Simulation summary

tetragonal niobium phosphide (NbP) (I4₁md, #109), substrate-free layer, 1.09 nm thick, parallel to the (112) plane, thickness: 10 atomic layers, termination: asymmetric (Nb on top), adsorbate: N (ordered, top side only), coverage: 3.4 atoms/nm² by PBEsol on rescaled r2SCAN geometries (remark: this method missed its lab check on elements' work functions) -> work function Φ averaged over both faces 4.56 eV
hexagonal lanthanum oxide (P-3m1, #164), complex of a missing O atom and Zr incorporated on the La sublattice (VO–ZrLa), charge -2, spin 3/2, on the O site with 4 La at a mean 2.39 Å, about C3v symmetry, nucleus: La with 7 O at 2.36 to 2.79 Å, 3.7 Å from the atom with the most spin by PBEsol on HSE06 geometries (remark: hardly checked against measurements for such a metal; the orbital term is left out, and may be large; the isotropic part lacks core polarization) -> ¹³⁹La isotropic hyperfine coupling constant 52.1 MHz, axial component T of the ¹³⁹La A-tensor (A∥ = a_iso + 2T) 6.13 MHz
amorphous In-Ga-Zn-O (In:Ga:Zn = 2:1:3), O atom (bonded to 2 In and 2 Zn; 3.85 Å from the defect) at an O vacancy (charge 0; the missing O was bonded to 3 In; nearest metals In at 1.9 Å, In at 2.0 Å, In at 2.6 Å, Ga at 2.7 Å and Ga at 3.2 Å) by HSE06 on r2SCAN geometries (remark: such values missed their lab check; a learned potential made the glass) -> NQCC C_Q for ¹⁷O 1.76 MHz
ZnTe (F-43m), Sn on Te's site, charge -2, no free-carrier scattering by PBEsol (partly with r2SCAN force constants) + T-matrix and Boltzmann transport (remark: the same calculation in r2SCAN missed its lab check on dopants that give free carriers; the defect's scattering is probably a little low; the change in the bonds probably reaches beyond the atoms calculated) -> 300 K lattice thermal conductivity at a defect density of 1E17 cm-3 21.6 W/mK, lattice component of the thermal conductivity at 300 K with 1 × 10¹⁸ defects per cm³ 21.5 W/mK, 300 K lattice thermal conductivity at a defect density of 1E19 cm-3 20.4 W/mK, lattice thermal conductivity at 300 K for a defect concentration of 1 × 10²⁰ cm⁻³ 14.9 W/mK, lattice thermal conductivity at 300 K for a defect concentration of 1 × 10²¹ cm⁻³ 6.38 W/mK
RuSi (Pm-3m), Ta migration by the vacancy mechanism, on Ru's site, paired with a vacancy of Ru by optB86b-vdW on r2SCAN geometries (remark: not checked against measurements; an upper bound; activation energies built on it missed their lab check) -> migration barrier in all three dimensions 3.19 eV, highest saddle-point energy for solute jumps, relative to the most stable solute–vacancy pair 2.44 eV
amorphous SiOCN with 11% H (modelled as Si40O40N18C10H14), reaction Si-O + HCl → Si-Cl + H-O of one molecule with one Si-O bond, at one 1.62 Å bond picked as typical, with the attacked Si bonded to 3 O and 1 N, and the leaving O to 2 Si at an angle of 120° to the bond by r2SCAN on r2SCAN+rVV10 geometries (remark: the same calculation in r2SCAN+rVV10 missed its lab check on reaction energies; the glass is a bond-switching model; the attacked bond doesn't fully break) -> overall reaction energy from the free gas molecule and guest-free glass to the product (negative if downhill) 1.76 eV
cubic indium phosphide (F-43m, #216), Na incorporated on the In sublattice (NaIn), charge -1, spin 1/2, about C3v symmetry, nucleus: P with 3 In at 2.50 to 2.51 Å and 1 Na at 2.66 Å, 4.55 Å from the atom with the most spin, mean of 3 alike by r2SCAN on HSE06 geometries -> net spin within the atom's Voronoi cell 0.023 electrons
a Si vacancy near the interface of Al2O3 on Si(001), 4.6 Å into the Si from interface 1, the upper (001) face of Si against Al2O3, at a site bonded to 4 Si by HISS (remark: one site in one model; a nearby site is lower; a lower state of another sort isn't counted; includes a wider rearrangement of the stack; not converged with the cell's size; the same calculation in HSE06 missed its lab check) -> effective correlation energy U (negative for negative-U behavior), charge state +1 0.25 eV, effective correlation energy U (negative for negative-U behavior), charge state 0 1.26 eV
aqueous-phase F⁻ attack that cleaves the Si–N bond of the SiN_x model cluster Si(NH₂)₂(OH)-NHSiH₃, extra explicit waters: 2, etchant: 1 M, mechanism: associative by r2SCAN-D4/SMD//B3LYP-D4 (remark: this method missed its lab check) -> reactant-complex free energy at 25 °C, referenced to the free reactants 3.9 kJ/mol, free energy of the Si–F bond-forming transition state TS1 relative to the isolated reactants at 25 °C 45.2 kJ/mol, free-energy difference at 25 °C (first intermediate, an adduct, minus separated reactants) 16.0 kJ/mol, ΔG of TS2 vs. separated reactants (H transfer, 25 °C) 47.8 kJ/mol, relative Gibbs energy of the adduct INT2 (25 °C, separated reactants as zero) 51.5 kJ/mol, free energy of the product complex with respect to the isolated reactants at 25 °C -6.3 kJ/mol
six-coordinate site of α-AlF₃(01-12), reaction Al(CO)* + 3 F* → Al vacancy + AlF3(CO)(g) at a top Al atom (originally bonded to 6 F), 1.92 nm² supercell by rev-vdW-DF2//r2SCAN+rVV10 (remark: not checked against measurements; a state may be metastable) -> E_des of the etch product 4.49 eV
c-silicon, complex of N in an interstitial position and substitutional S (Nᵢ–S_Si), charge 0, spin 1/2, about Cs symmetry, nucleus: Si with 1 S at 2.30 Å and 3 Si at 2.34 to 2.35 Å, 3.9 Å from the atom with the most spin by r2SCAN on HSE06 geometries (remark: the cell is far too small for this state) -> net spin within the atom's Voronoi cell 0.072 electrons
cubic Al₃Li intermetallic (Pm-3m, #221), complex of a missing Li atom and C in an interstitial position (v_Li–Cᵢ) by r2SCAN meta-GGA (remark: not checked against measurements; may not be converged with the cell's size; probably only metastable against splitting into two defects) -> relative formation energy of C (most stable site = 0) under extreme Al-rich conditions, at which a native defect forms at no energy cost 0.66 eV, relative formation energy of C (most stable site = 0) under extreme Li-rich conditions, at which a native defect forms at no energy cost 1.03 eV, defect formation energy relative to the lowest-energy C site, with chemical potentials halfway between their extremes 0.85 eV
hexagonal tantalum nitride (TaN) (P-62m, #189), ε phase, shear on (01-10) toward [0001] with the other five stress components relaxed by r2SCAN meta-GGA (remark: past the first instability in r2SCAN) -> Ta-N bond length (most elongated bond of this type) under a shear strain of 21% 2.463 Å, Ta-N bond length (most elongated bond of this type) under a shear strain of 24.5% 2.533 Å, Ta-N bond length (most elongated bond of this type) under a shear strain of 28% 2.604 Å, Ta-N bond length (most elongated bond of this type) under a shear strain of 31.5% 2.708 Å
m-hafnium oxide, Br incorporated on the O sublattice (BrO), charge 0, spin 1/2, on the O site with 3 Hf at a mean 2.08 Å, about C1 symmetry, nucleus: Hf with 7 O at 2.05 to 2.24 Å, 3.47 Å from the atom with the most spin by r2SCAN on HSE06 geometries (remark: hardly checked against measurements for such a metal; the orbital term is left out, and may be large; the isotropic part lacks core polarization) -> isotropic component of the ¹⁷⁷Hf hyperfine tensor 6.11 MHz, axial part (A∥ − A_iso)/2 of the ¹⁷⁷Hf hyperfine tensor -0.34 MHz
S-substituted BAs (F-43m, As-site dopant fraction 3.12%, dopant concentration 1.1×10²¹ cm⁻³), periodic charge-neutral doping, pristine r2SCAN lattice constants, SOC not included by r2SCAN meta-GGA (remark: not checked against measurements) -> height of the Fermi level above the conduction band bottom for rigid-band doping of the pure crystal to the same free-electron density 0.301 eV, density of states at the Fermi energy for a rigid-band model of the pristine host with equal electron density 6.7e+21 per eV per cm³
Ge(111) with one H on each top Ge atom, etch step (*Ge)3Ge(NH2) + HCl(g) → (*Ge)2GeCl(NH2) + *GeH (HCl breaking the Ge-Ge back bond), 1.25 nm² supercell by ωB97M-V//r2SCAN+rVV10 (remark: not checked against measurements) -> reaction energy with the separated reactants as the zero of energy 0.24 eV
gaseous MoO(BCl2O)(acac)2Cl, acac: acetylacetonate by ωB97X-D3(BJ) -> permanent electric dipole moment (μ) 9.89 D
In-Zn-O in the amorphous phase (In:Zn at. ratio 5:1), O atom (bonded to 3 In and 1 Zn; 3.82 Å from the defect) at interstitial H (charge -1; as H on metal; nearest metals In at 1.9 Å, In at 1.9 Å, In at 3.2 Å, In at 3.2 Å and In at 3.5 Å) by LAK on r2SCAN geometries (remark: such values missed their lab check; a learned potential made the glass; usually not the lowest form at this charge; includes a lasting rearrangement of the glass) -> NQCC C_Q for ¹⁷O -1.93 MHz
amorphous Al₂O₃ with a surface fluorine density of 7.2 nm⁻², F atom (bonded to C, and to Al of the surface) of intact adsorbed hexafluorobutadiene, 0.90 nm⁻² coverage by r2SCAN on r2SCAN+rVV10 geometries (remark: one small patch, and a learned potential made the glass; the surface is metastable, as it has a lower form) -> ground-state Bader charge of F -0.69 e, Bader charge on core-ionised F, counting the hole's positive charge 0.01 e, adsorbate Bader electron gain in the core-hole state (overstates charge transfer) 0.08
AlN(10-10) with all Al on-top sites singly occupied by OH and all N on-top sites by H, band of the Si-O stretch of O bonded to Al and Si (mixed with the Al-O stretch of O bonded to Al and Si; one mode per cell) at the reacting site after the step O-H* + SiMe3(NMe2) → O-SiMe3* + HNMe2, 0.9 nm² surface cell by r2SCAN+rVV10 (remark: the product may have lower forms) -> average interatomic distance in the bonds that stretch 1.641 Å, Cartesian force constant of the bonded pair projected onto the bond axis 24.7 eV/Å², band composition (share of the assigned motion) 60 %
Cl-terminated Si₀.₅Ge₀.₅(100)-(2×1) (one Cl per dimer atom), band of the Si-Cl stretch of Cl bonded to Si (4 modes per cell), 1.2 nm² surface cell by r2SCAN+rVV10 (remark: not checked against measurements; one random arrangement of the alloy) -> IR intensity per cell with the field normal to the surface 60 km/mol
an O vacancy near the interface of Al2O3 on As-terminated GaAs(001), 4.7 Å into the amorphous Al2O3 from interface 1, the upper As-terminated (001) face of GaAs against Al2O3, at a site bonded to 2 Al, Fermi level at the VBM of GaAs, against O2 molecules by HSE06 hybrid DFT (remark: one site in one model; a lower structure may be missing; not checked against measurements) -> defect formation energy E_f for q = +2 6.45 eV
anatase (titanium dioxide), Fe incorporated on the Ti sublattice (FeTi), total magnetic moment 3 μB for q = +1 and 4 μB for q = 0 by HSE06 hybrid DFT (remark: the same atoms are lower as another defect; such values missed their lab check) -> structural relaxation energy of the q = +1 state from the atomic positions of the q = 0 state 0.91 eV, electron–phonon coupling strength (Huang–Rhys factor) in charge state +1, from the geometry of charge state 0 15, effective phonon frequency ħΩ for charge state +1 in the +1/0 configuration coordinate diagram 53 meV, structural relaxation energy of the q = 0 state from the atomic positions of the q = +1 state 1.11 eV, electron–phonon coupling strength (Huang–Rhys factor) in charge state 0, from the geometry of charge state +1 17, effective phonon frequency ħΩ for charge state 0 in the +1/0 configuration coordinate diagram 59 meV
GaAlAs2 (P-4m2) with Cd on 12.5% of the Al sites (1.4×10²¹ cm⁻³), ordered alloy, periodic array of neutral dopants, at the undoped r2SCAN lattice, no spin-orbit coupling by TASK on r2SCAN geometries (remark: not checked against measurements) -> spectral weight retained by the unfolded band at EF 66 %, projection of the band onto Cd atoms at the Fermi surface 7.2 %, projected weight of the undoped band on the atom to be replaced, at the Fermi surface 1.0 %
monoclinic ZrO2 (P21/c), Ge on Zr's site next to interstitial F, charge 0, spin 1/2, about C1 symmetry, nucleus: Zr with 8 O at 2.05 to 2.38 Å, 2.23 Å from the atom with the most spin by DD-PBE0 on HSE06 geometries (remark: a lower, rearranged state exists) -> ⁹¹Zr quadrupole coupling constant CQ 26.7 MHz, net spin within the atom's Voronoi cell -0.014 electrons
Ga-Zn-O in the amorphous phase (Ga:Zn at. ratio 1:2), O atom (neighbours Ga at 1.82 Å (which has 3 O), Zn at 1.97 Å (5 O), Zn at 2.04 Å (4 O); 2.98 Å from the defect) at an O vacancy holding one H (charge 0; as H on metal; the missing O was bonded to 1 Ga and 2 Zn; nearest metals Zn at 1.2 Å, Ga at 1.7 Å, Zn at 2.5 Å, Zn at 3.3 Å and Ga at 3.4 Å) by HSE06 on r2SCAN geometries (remark: a learned potential made the glass; it may ionize in a larger cell; this form is never the stable one in HSE06) -> atomic s spin population ρs in the PAW sphere 0.006 electrons, p spin population ρp inside the atom's PAW sphere 0.057 electrons
reaction Ni(EtCp)* → Ni(cyclo[C(CHCH3)CHCHCHCH])* + H* on Al-terminated Ni2Al3(10-11) by r2SCAN+rVV10//rev-vdW-DF2 (remark: the same calculation in rev-vdW-DF2 missed its lab check) -> intrinsic activation energy of the surface step, from the adsorbed reactant 1.26 eV
Mg-W co-doped m-HfO₂ (P21/c), 3.12 cat% Mg and 3.12 cat% W, fully relaxed, single Hf₃₀MgWO₆₄ SQS by r2SCAN+rVV10 -> average effective coordination number of O 3.4, average length of bonds to O 2.117 Å
adsorbed PFO on Rh(100) by r2SCAN+rVV10//rev-vdW-DF2 (remark: the same calculation in rev-vdW-DF2 missed its lab check) -> formation energy (gas-phase reference states: H₂O, PH₃, HF, H₂) -3.33 eV
cubic zinc selenide, zinc–selenium divacancy (VZn–VSe), charge -2, atom: Zn with 3 Se at 2.55 to 2.61 Å and 2 Zn at 2.89 Å, 1.8 Å from the defect by HSE06 ΔSCF on r2SCAN geometries (remark: such values missed their lab check, which had only other elements) -> Zn 2p core-level binding energy shift from the defect-free crystal -0.52 eV
amorphous HfO2 on amorphous SiO2, interstitial O (charge 0; 1.8 Å into the amorphous HfO2 from the interface; nearest its centre are O at 0.0 Å, Hf at 2.1 Å and Hf at 2.2 Å) in a stack by PBEsol on HSE06 geometries (remark: atoms' shifts narrowly missed their lab check; one small model of the interface; includes a wider rearrangement of the stack; atoms move off their sites) -> Hf 4f ΔBE due to the defect (initial state, single atom, r = 2.1 Å from the defect centre) 0.21 eV, mean defect-induced chemical shift of the hafnium 4f binding energy (initial state, 2 atoms at 2.2 Å from the defect centre) 0.07 eV, Hf 4f ΔBE due to the defect (initial state, single atom, r = 2.3 Å from the defect centre) 0.08 eV, O 1s ΔBE due to the defect (initial state, single atom, r = 2.4 Å from the defect centre) 0.04 eV, O 1s ΔBE due to the defect (initial state, single atom, r = 2.5 Å from the defect centre) 0.18 eV, O 1s ΔBE due to the defect (initial state, single atom, r = 2.6 Å from the defect centre) 0.52 eV
beta-gallium oxide (C2/m, #12), complex of Zn incorporated on the Ga sublattice and Mg incorporated on the Ga sublattice (ZnGa–MgGa), charge 0, spin 1, on the Ga site with 4 O at a mean 1.84 Å and the Ga site with 6 O at a mean 2.00 Å, about C1 symmetry, nucleus: O with 2 Ga at 1.90 to 2.06 Å and 1 Zn at 2.01 Å, 3.15 Å from the atom with the most spin by r2SCAN on HSE06 geometries (remark: the ground state is unsure) -> ¹⁷O CQ -7.88 MHz, net spin within the atom's Voronoi cell 0.637 electrons